Computed values

MEAM (force field) gives a (110)-oriented surface of NiFe2Co3 (Pmm2) (6.0 Å thick film) a γ_surf of 2.0 J m-2. PBE gives a (11-20)-oriented surface of Al2InAs3 (P3m1) (4.1 Å thick film) (remark: doubtful: it includes the strain energy of another functional's geometry) a γ_surf of 0.5 J m-2. r2SCAN gives a (111)-oriented surface of Cu2O (dicopper oxide) (Pn-3m) (7.3 Å thick film) (remark: doubtful: it includes the strain energy of another functional's geometry) a γ_surf of 1.0 J m-2. PBE gives a (11-20)-oriented surface of GaInNAs (R3m) (7.4 Å thick film) a γ_surf of -0.1 J m-2. PBE gives a (0001)-oriented surface of corundum-type dirhodium trioxide (7.0 Å thick film) a γ_surf of 1.2 J m-2. PBE gives the (11-20) surface of HgZnSe2 (P3m1) (8.3 Å film) (remark: doubtful: it includes the strain energy of another functional's geometry) a γ_surf of 0.1 J m-2. SevenNet-l3i5 (machine-learned potential) predicts that a (001)-oriented surface of scheelite-type silver(I) perrhenate (5.7 Å thick film) has a γ_surf of 0.1 J m-2. LDA predicts that a (110)-oriented surface of ZnLi2Ge (F-43m) (10.8 Å thick film) (remark: doubtful: it includes the strain energy of another functional's geometry) has a γ_surf of 1.0 J m-2.